Calculated properties

Within ωB97M-V//ωB97X-D3(BJ), gaseous Rh(C2H4) (name: (ethylene)rhodium) is found to have a change in the cation's energy on relaxing from the neutral's geometry of -0.21 eV.
gaseous Sn(NEtMe) (name: (ethylmethylamido)tin) was studied in ωB97M-V//ωB97X-D3(BJ), where its change in the cation's energy on relaxing from the neutral's geometry equals -0.21 eV and its change in the anion's energy on relaxing from the neutral's geometry equals -0.13 eV.
Within ωB97M-V//ωB97X-D3(BJ), gaseous RhCp(CO)(PH3) (name: carbonyl(cyclopentadienyl)(phosphine)rhodium) is found to have a change in the cation's energy on relaxing from the neutral's geometry of -0.35 eV.
gaseous HfBr(NMe2)2 (name: bromobis(dimethylamido)hafnium) was studied in ωB97M-V//ωB97X-D3(BJ), where its change in the cation's energy on relaxing from the neutral's geometry equals -0.20 eV and its change in the anion's energy on relaxing from the neutral's geometry equals -0.09 eV.
Within ωB97M-V//ωB97X-D3(BJ), gaseous ZrCl3(OPh) (name: trichloro(phenoxo)zirconium) is found to have a change in the cation's energy on relaxing from the neutral's geometry of -0.45 eV and a change in the anion's energy on relaxing from the neutral's geometry of -0.73 eV.
gaseous butyrolactone (name: γ-butyrolactone) was studied in ωB97M-V//ωB97X-D3(BJ), where its change in the cation's energy on relaxing from the neutral's geometry equals -0.31 eV.
Within ωB97M-V//ωB97X-D3(BJ), gaseous LaOCl (name: chlorooxolanthanum) is found to have a change in the cation's energy on relaxing from the neutral's geometry of -0.24 eV and a change in the anion's energy on relaxing from the neutral's geometry of 0.00 eV.
gaseous SiF(NCO) (name: fluoro(isocyanato)silicon) was studied in ωB97M-V//ωB97X-D3(BJ), where its change in the cation's energy on relaxing from the neutral's geometry equals -0.47 eV and its change in the anion's energy on relaxing from the neutral's geometry equals -0.22 eV.